First-principles data

r2SCAN+rVV10 run on H-covered 4H-SiC(000-1), reaction SiCl2(g) + H* → SiHCl2* (insertion in a surface bond) at a surface C atom, surface supercell of 0.98 nm² finished: R(Si-C) in the transition-state geometry, new bond = 2.25 Å, R(Si-H) in the transition-state geometry, new bond = 1.52 Å, R(C-H) in the transition-state geometry, bond broken = 1.49 Å, lower bound on the imaginary mode frequency at the first-order saddle point = 1313 cm-1